{"formula": "near-interfacial Al atom occupying one Si site in a stack of SiO2 on the polar planes of 4H-SiC", "case": "5.9 Å deep in 4H-SiC, interface 1, Si-face (0001) 4H-SiC/SiO2", "xc": "DFT (r2SCAN)", "remark": "one site in one model; the same calculation in HSE06 missed its lab check", "transition level above valence band of 4H-SiC (0/-1) [eV]": 0.28}